When GaN (F-43m) is measured, the band gap is 3.23 eV (cubic, 300 K). With GW (G0W0 from PBE), we obtain for zinc-blende gallium nitride (F-43m, cubic) a calculated energy gap of 2.59 eV.
Calculations on 4H-silicon carbide (-2% strain applied along the [11-20] axis) with Tersoff (force field) yield a lowest Γ-point phonon frequency excluding acoustic modes (imaginary reported as negative) of 215.6 cm^-1.